DFT results

SCAN predicts that the point defect Nb_W in W (tungsten) (substituted fraction x = 1/32) (remark: doubtful: it includes the strain energy of another functional's geometry) has a substitution energy of -0.22 eV.